Crystal  Symmetry  System  Method  Remark  Result
wurtzite GaN  P63mc  Ca on Ga's site next to Fe on Ga's site, in its lowest form at each charge  r2SCAN  not checked against measurements  lowest principal value of the force dipole tensor at defect charge q = -1, Fermi level at the top of the valence band (positive when it dilates the crystal) 12.9 eV; intermediate principal component of the defect elastic dipole in charge state -1, Fermi energy at the valence-band maximum, positive for a defect that expands the host 14.7 eV; largest elastic dipole eigenvalue at charge -1, Fermi energy at the valence-band maximum (positive if the lattice expands) 15.4 eV
4H-silicon carbide  -  S_C-P_Si associate, most stable geometry for each charge state  r2SCAN  the pair may not be bound; not checked against measurements  lowest principal value of the force dipole tensor at defect charge q = +2, Fermi level at the top of the valence band (positive when it dilates the crystal) 5.3 eV; intermediate principal component of the defect elastic dipole in charge state +2, Fermi energy at the valence-band maximum, positive for a defect that expands the host 14.3 eV; largest elastic dipole eigenvalue at charge +2, Fermi energy at the valence-band maximum (positive if the lattice expands) 19.7 eV
theta-aluminium oxide  -  V_O-S_O associate, in the most stable geometry along its diffusion pathway  r2SCAN  not checked against measurements  minimum principal component of the elastic dipole tensor for q = 0 (positive = expansive) 6.4 eV; P_2 (q = 0), elastic dipole tensor eigenvalue with P_1 ≤ P_2 ≤ P_3 (positive for expansion) 7.0 eV; highest principal component of the elastic dipole tensor, P_max (charge state 0, positive for expansion of the host) 20.6 eV
monoclinic HfO2  P21/c  Mg on Hf's site next to Ta on Hf's site, in its lowest form at each charge  HSE06  not checked against measurements  lowest principal value of the force dipole tensor at defect charge q = -1, Fermi level at the top of the valence band (positive when it dilates the crystal) -8.4 eV; intermediate principal component of the defect elastic dipole in charge state -1, Fermi energy at the valence-band maximum, positive for a defect that expands the host -5.7 eV; largest elastic dipole eigenvalue at charge -1, Fermi energy at the valence-band maximum (positive if the lattice expands) -1.8 eV